Computed values

According to r²SCAN+rVV10, the reaction acetone → C3H6O* (in which its C bonds to the surface's N) on clean TiN(100) surface (surface cell area 1.16 nm²) has a length of the new C-N bond in the product of 1.53 Å. At the rev-vdW-DF2 level, H atom transfer from adsorbed CH3CH2CH2CH to the Al-terminated Al3Ti(110) surface, leaving CH3CH2CH2C* (remark: not checked against measurements) shows a reaction energy (each species adsorbed separately) of 0.19 eV. According to RPBE, a single Cu adatom on Ti(0001) under 1.5% of biaxial tension (remark: not checked against measurements) has a hopping diffusion barrier in the easiest direction of 0.031 eV. At the PBE0-D3(BJ) level, the gas-phase reaction Zn(CF3)2 → Zn(CF3) + CF3 (remark: the same calculation in ωB97M-V missed its lab check) shows a bond dissociation enthalpy at 298 K of 274.5 kJ/mol and a reaction entropy at 298 K and 1 bar of 177 J/(mol K). At the CCSD(T)//ωB97X-D3(BJ) level, gaseous SiFBr2I (name: dibromofluoroiodosilane) shows a vertical ionization energy of 10.18 eV and an adiabatic ionization energy of 9.94 eV. According to r²SCAN+rVV10, a free-standing (001) slab of polar orthorhombic (Pca21) Hf0.5Zr0.5O2 with 6 cation layers (polar axis c, Hf and Zr in alternate planes, 1×2 cell, with 2 × (OH⁻ added on the positive face and H⁺ added on the negative face), doped with 2 La for Hf and 1 O vacancy per 53 Å² cell, dopants in the outermost cation layer at the polarization's positive face) (remark: not checked against measurements; includes a lasting rearrangement of the host; sensitive to the arrangement of H) has a change on doping in the vacuum-level step (polarization's positive face minus polarization's negative face) of -0.34 eV. At the a mean-field microkinetic model on rev-vdW-DF2 (worse than guessing on published processes) level, thermally activated (plasma-free) ALD of WSi2 on tetragonal WSi2(112) with Si termination, half-cycles in the order WF6, SiH3CH3 (doses: 10 Pa for 2 s then 100 Pa for 10 s, with 5 s purges) (remark: this model missed its lab check; some by-products' volatility is assumed; saturation is unsure, as dense layers rebuild the surface; no growth of WSi2, with solid WC favoured; that may be false, as this functional puts deposition too far uphill; not yet steady) shows a net Si growth per cycle (100 °C) of -0.013 atoms/nm² and a net W growth per cycle (100 °C) of 0.0091 atoms/nm². According to transition-state theory on rev-vdW-DF2//r²SCAN+rVV10, the reaction O-H* + RuCpEt(CO)2 → O-RuEt(CO)2* + CpH (RuCpEt(CO)2 = dicarbonyl(cyclopentadienyl)(ethyl)ruthenium) on β-Si3N4(0001) with 6.0 × 10¹⁴ cm⁻² OH and 6.0 × 10¹⁴ cm⁻² NH (lateral cell area 1.50 nm², under 10 Pa of gas) (remark: this method missed its lab check on sticking probabilities; the slab has a lower form; with estimated vibrations) has a log10 of the rate constant of the reaction from the adsorbed state in s⁻¹ (250 °C) of -2.2.